DFT results

YSi0.5Co0.5 (Cmcm, No. 63), random mixed crystal / r²SCAN / cell volume per atom: 22 Å³/atom
BaKO7Si2Y (P2_1/c, No. 14), K vacancy (V_K), in the growth limit that most favours this defect / r2SCAN with HSE06 band edges (remark: further charges may be stable) / defect formation energy of the 0 charge state for EF at the valence band edge: 1.66 eV / defect formation energy of the -1 charge state for EF at the valence band edge: 3.05 eV
Al9BCaO18Zr (P6_3/m, No. 176), (10-10)-oriented surface, 2 O termination above O and 3 O / r²SCAN / change in distance of the outermost O atoms from the slab midplane on relaxation: -0.15 Å
α-germanium, Ge_i migration, path: the easiest / r2SCAN on a learned potential's paths / E_mig: 0.19 eV
GaO6Sc3 (R-3, No. 148), F replacing O (F_O), Wyckoff position 18f (0.03, 0.21, 0.4), at the chemical potential limit most favorable to the defect / r2SCAN with HSE06 band edges / defect formation energy of the +1 charge state for EF at the valence band edge: -2.97 eV
rock salt niobium carbide / r²SCAN / formation enthalpy: -0.6 eV per atom [expt.: formation enthalpy -33.3 kcal/mol]
double perovskite Ba2MoO6Zn, La replacing Ba (La_Ba) / r2SCAN with HSE06 band edges (remark: further charges may be stable) / E_ZPL (hole capture, initial charge 0): 3.05 eV / Franck–Condon relaxation energy on hole trapping by the 0 charge state: 0.83 eV / average phonon energy for hole capture in charge state 0: 70 meV / lower bound to the Huang-Rhys S factor for hole capture at a centre in charge state 0: 11.9 / ΔEb (classical, nonradiative hole capture, q = 0): 1.47 eV / emission peak energy for radiative hole capture in charge state 0: 2.21 eV
As2Mg2Sr (P-3m1, No. 164), H at an interstitial site (H_i) / r2SCAN+rVV10 with HSE06 band edges / (-/+) defect level above the top of the valence band: 0.83 eV / (-/+) defect level below the bottom of the conduction band: 1.12 eV
cryolite-type sodium hexafluorogallate, (10-1)-oriented surface, F termination above F, from the bulk band edges / r²SCAN / E_vac − E_CBM: 1.7 eV
As2Co2Eu (I4/mmm, No. 139), (101)-oriented surface, half a plane of Eu termination above Co / r²SCAN / on-site magnetic moment μ of the outermost Eu atoms: 6.87 μB
AgGa(S0.75Se0.25)2 (I-42d, No. 122), random mixed crystal / r²SCAN / cell volume per atom: 22 Å³/atom
ordered Hg0.25Cd0.75Se (P-43m, No. 215), Hg on the Cd site (Hg_Cd), in the growth limit that most favours this defect / r2SCAN+rVV10 with HSE06 band edges / defect formation energy of the +2 charge state for EF at the valence band edge: 0.50 eV / defect formation energy of the 0 charge state for EF at the valence band edge: 0.06 eV